Simulation summary

According to rev-vdW-DF2, MoCl4* on NH-precovered Mo(321), 12.6 NH nm⁻² (1.11 nm² cell) (remark: it may split as it lands) has a net atoms-in-molecules (AIM) charge of the adsorbate of -1.27 e, a ΔΦ (after minus before adsorption) of 1.13 eV and a harmonic ν_max of the adsorbate of 353 cm⁻¹.
According to rev-vdW-DF2, CH3 on Ru/Si-terminated CsCl-type RuSi(110) precovered with 13.4 O atoms per square nanometre (0.97 nm² cell) (remark: the surface itself rearranges; the layer rearranges into a lower form than its reference; an adsorbed state may be short-lived; the layer has a lower arrangement that the search missed; may include a further rebuilding of the surface) has a net atoms-in-molecules (AIM) charge of the adsorbate of -0.61 e, a ΔΦ (after minus before adsorption) of -0.37 eV and a harmonic ν_max of the adsorbate of 3040 cm⁻¹.
At the rev-vdW-DF2 level, HF adsorbed on Si-terminated C54-TiSi2(111) precovered with 15.4 F per nm² (1.36 nm² cell) (remark: the surface itself rearranges; the layer rearranges into a lower form than its reference; the layer has a lower arrangement that the search missed; may include a further rebuilding of the surface) shows a net atoms-in-molecules (AIM) charge of the adsorbate of -0.01 e, a ΔΦ (after minus before adsorption) of 0.04 eV and a harmonic ν_max of the adsorbate of 3721 cm⁻¹.
According to r2SCAN+rVV10, F2 adsorbed on α-cristobalite SiO2(101) with 4.9 F per nm² (coverage 0.61 per nm², intact) has a net QTAIM charge of the adsorbate of -0.01 e and a shift in the local vacuum level above the surface upon adsorption of -0.02 eV.
According to r2SCAN+rVV10, O2 adsorbed on bare rutile GeO2(110) (coverage 0.93 per nm², intact) has a net QTAIM charge of the adsorbate of 0.01 e, a shift in the local vacuum level above the surface upon adsorption of -0.23 eV and an absolute net spin population of the adsorbate from Hirshfeld analysis of 1.95 μ_B.
At the rev-vdW-DF2 level, CO adsorbed on Si-terminated NbSi2(10-12) precovered with 13.7 Si per nm² (1.53 nm² cell) (remark: the surface itself rearranges; the layer has a lower arrangement that the search missed) shows a net atoms-in-molecules (AIM) charge of the adsorbate of -2.63 e, a ΔΦ (after minus before adsorption) of 0.01 eV and a harmonic ν_max of the adsorbate of 906 cm⁻¹.
According to rev-vdW-DF2, Ru(C6H6)(tmm) adsorbed on Ru(0001) precovered with 3.1 tmm per nm² (1.59 nm² cell, tmm: trimethylenemethane) has a net atoms-in-molecules (AIM) charge of the adsorbate of 0.00 e, a ΔΦ (after minus before adsorption) of -0.22 eV and a harmonic ν_max of the adsorbate of 3118 cm⁻¹.
According to rev-vdW-DF2, adsorbed SiHCl3 on tetragonal MoSi2(112) (Si termination, Si precoverage 16.9 nm⁻²) (1.24 nm² cell) (remark: the surface itself rearranges; the layer rearranges into a lower form than its reference; the layer has a lower arrangement that the search missed) has a net atoms-in-molecules (AIM) charge of the adsorbate of -0.06 e, a ΔΦ (after minus before adsorption) of 0.11 eV and a harmonic ν_max of the adsorbate of 2201 cm⁻¹.
At the rev-vdW-DF2 level, MoF5 adsorbed on Si-terminated Mo3Si(110) precovered with 7.4 Cl per nm² (1.35 nm² cell) (remark: the layer rearranges into a higher form than its reference, and a lower one may exist; it may split as it lands) shows a net atoms-in-molecules (AIM) charge of the adsorbate of -2.10 e, a ΔΦ (after minus before adsorption) of 0.33 eV and a harmonic ν_max of the adsorbate of 621 cm⁻¹.
According to r2SCAN+rVV10, SiMe3(NHSiMe3) adsorbed on a free monolayer of WS2 (coverage 0.72 per nm², intact) has a net QTAIM charge of the adsorbate of -0.01 e and a shift in the local vacuum level above the surface upon adsorption of 0.03 eV.
According to rev-vdW-DF2, Ni(CH3)Cl adsorbed on Al-terminated Ni2Al3(10-11) has a net atoms-in-molecules (AIM) charge of the adsorbate of -2.79 e, a ΔΦ upon adsorption (1 adsorbate per 1.21 nm²) of 0.31 eV and a harmonic ν_max of the adsorbate of 2997 cm⁻¹.
According to rev-vdW-DF2, I adatom on Si-terminated NiSi2(111) at an I precoverage of 6.1 nm⁻² (1.15 nm² cell) has a net atoms-in-molecules (AIM) charge of the adsorbate of -0.39 e, a ΔΦ (after minus before adsorption) of -0.12 eV and a harmonic ν_max of the adsorbate of 129 cm⁻¹.
At the r2SCAN+rVV10 level, O3 adsorbed on hydroxylated α-Al2O3(0001), with 5.1 terminal OH and 5.1 bridging OH per nm² (coverage 0.73 per nm², intact) (remark: a bond of the surface opens) shows a net QTAIM charge of the adsorbate of -0.30 e and a shift in the local vacuum level above the surface upon adsorption of -0.63 eV.
According to r2SCAN+rVV10, HCOOH on the unhydroxylated clean wz-ZnO(10-10) surface (coverage 0.75 per nm², intact) (remark: at best metastable, as a reacted form is lower in r2SCAN+rVV10) has a net QTAIM charge of the adsorbate of -0.17 e and a shift in the local vacuum level above the surface upon adsorption of 0.13 eV.
At the rev-vdW-DF2 level, acac adsorbed on Rh(100) (acac: acetylacetonate) shows a net atoms-in-molecules (AIM) charge of the adsorbate of -0.68 e, a ΔΦ upon adsorption (1 adsorbate per 1.16 nm²) of -0.54 eV and a harmonic ν_max of the adsorbate of 3056 cm⁻¹.
At the rev-vdW-DF2 level, CHNH* on Al/Ni-terminated NiAl(110) precovered with 5.3 Al(CH3)/nm² (0.94 nm² cell) shows a net atoms-in-molecules (AIM) charge of the adsorbate of -1.17 e, a ΔΦ (after minus before adsorption) of -0.18 eV and a harmonic ν_max of the adsorbate of 3321 cm⁻¹.
At the r2SCAN+rVV10 level, triethylgallium adsorbed on clean Al(111) (coverage 0.91 per nm², intact) (remark: at best metastable, as a reacted form is lower in r2SCAN+rVV10; some Bader basins are ill defined) shows a net QTAIM charge of the adsorbate of -0.37 e.
At the r2SCAN+rVV10 level, ZrCp(NMe2)3 adsorbed on a free monolayer of WSe2 (coverage 0.66 per nm², intact) shows a net QTAIM charge of the adsorbate of 0.00 e and a shift in the local vacuum level above the surface upon adsorption of -0.16 eV.
According to rev-vdW-DF2, Co(acac)2 adsorbed on Si-terminated CoSi2(111) precovered with 4.7 I per nm² (1.49 nm² cell, acac: acetylacetonate) has a net atoms-in-molecules (AIM) charge of the adsorbate of -0.02 e, a ΔΦ (after minus before adsorption) of -0.16 eV and a harmonic ν_max of the adsorbate of 3113 cm⁻¹.
At the rev-vdW-DF2 level, SiH2Cl on Co/Si-terminated CoSi(100) with preadsorbed acac (2.6 nm⁻²) (1.56 nm² cell, acac: acetylacetonate) shows a net atoms-in-molecules (AIM) charge of the adsorbate of 0.02 e, a ΔΦ (after minus before adsorption) of 0.14 eV and a harmonic ν_max of the adsorbate of 2147 cm⁻¹.
At the rev-vdW-DF2 level, Ru(chd)(CO)3 adsorbed on Al-terminated RuAl(100) precovered with 6.2 CH3 per nm² (1.61 nm² cell, chd: 1,3-cyclohexadiene) shows a net atoms-in-molecules (AIM) charge of the adsorbate of -0.08 e, a ΔΦ (after minus before adsorption) of -0.91 eV and a harmonic ν_max of the adsorbate of 3096 cm⁻¹.
At the rev-vdW-DF2 level, adsorbed AlCl on the mixed Al/Rh-terminated (110) surface of RhAl with an AlCl precoverage of 4.9 per nm² (1.01 nm² cell) shows a net atoms-in-molecules (AIM) charge of the adsorbate of 0.95 e, a ΔΦ (after minus before adsorption) of -0.52 eV and a harmonic ν_max of the adsorbate of 546 cm⁻¹.
According to r2SCAN+rVV10, SiMe4 adsorbed on GaN(0001), with OH on three in four of the top Ga atoms and H2O on the rest (coverage 0.95 per nm², intact) (remark: the slab has an unscreened polarization field; the surface is metastable, as it has a lower form) has a net QTAIM charge of the adsorbate of 0.01 e and a shift in the local vacuum level above the surface upon adsorption of -0.03 eV.
At the r2SCAN+rVV10 level, N2H4 adsorbed on bare InP(110) (coverage 0.68 per nm², intact) shows a net QTAIM charge of the adsorbate of 0.07 e and a shift in the local vacuum level above the surface upon adsorption of -0.30 eV.
According to rev-vdW-DF2, Cu(CF3C(O)CC(CF3)O)(cod) adsorbed on Al/Cu-terminated η2-CuAl(001) (axes b < c < a) (cod: 1,5-cyclooctadiene) (remark: some starts fell apart, so it may be short-lived) has a net atoms-in-molecules (AIM) charge of the adsorbate of -1.58 e, a ΔΦ upon adsorption (1 adsorbate per 1.48 nm²) of -0.11 eV and a harmonic ν_max of the adsorbate of 3063 cm⁻¹.
According to r2SCAN+rVV10, SiHCl3 adsorbed on the hydroxylated (110) surface of rutile SnO2 carrying 4.7 terminal and 4.7 bridging OH per nm² (coverage 0.78 per nm², intact) has a net QTAIM charge of the adsorbate of 0.00 e and a shift in the local vacuum level above the surface upon adsorption of 0.23 eV.
According to rev-vdW-DF2, Ir(CH2CCH2)(CO)3* on CH3C-precovered Ir(111), 6.2 CH3C nm⁻² (1.61 nm² cell) (remark: an adsorbed state may be short-lived) has a net atoms-in-molecules (AIM) charge of the adsorbate of -0.74 e, a ΔΦ (after minus before adsorption) of 0.44 eV and a harmonic ν_max of the adsorbate of 2998 cm⁻¹.
At the rev-vdW-DF2 level, SiH3N(CH3)2 on Si-terminated tetragonal WSi2(112) with 14.5 preadsorbed F atoms per nm² (1.24 nm² cell) (remark: the surface itself rearranges; the layer rearranges into a higher form than its reference, and a lower one may exist; the layer has a lower arrangement that the search missed; may include a further rebuilding of the surface) shows a net atoms-in-molecules (AIM) charge of the adsorbate of 0.18 e, a ΔΦ (after minus before adsorption) of -1.10 eV and a harmonic ν_max of the adsorbate of 3138 cm⁻¹.
According to rev-vdW-DF2, AlH(CH3) on Al/Sc-terminated Al3Sc(111) with preadsorbed acac (2.5 nm⁻²) (2.03 nm² cell, acac: acetylacetonate) has a net atoms-in-molecules (AIM) charge of the adsorbate of 0.45 e, a ΔΦ (after minus before adsorption) of 0.06 eV and a harmonic ν_max of the adsorbate of 3010 cm⁻¹.
According to r2SCAN+rVV10, MoCl5 adsorbed on bare hexagonal La2O3(0001) (coverage 0.83 per nm², intact) has a net QTAIM charge of the adsorbate of -0.58 e, a shift in the local vacuum level above the surface upon adsorption of 0.99 eV and an absolute net spin population of the adsorbate from Hirshfeld analysis of 1.02 μ_B.
According to rev-vdW-DF2, SiH3N(CH3)2 adsorbed on Si-terminated MnP-type RhSi(011) (axes b < a < c) precovered with 3.8 PF3 per nm² (1.58 nm² cell) (remark: the layer rearranges into a higher form than its reference, and a lower one may exist; an adsorbed state may be short-lived; it may split as it lands) has a net atoms-in-molecules (AIM) charge of the adsorbate of 0.11 e, a ΔΦ (after minus before adsorption) of -0.46 eV and a harmonic ν_max of the adsorbate of 3089 cm⁻¹.
According to r2SCAN+rVV10, TaCl5 adsorbed on fluorinated β-Ga2O3(010), with 2.9 terminal F and 8.7 bridging F per nm² (coverage 0.73 per nm², intact) (remark: the surface is metastable, as it has a lower form) has a net QTAIM charge of the adsorbate of 0.18 e and a shift in the local vacuum level above the surface upon adsorption of -0.78 eV.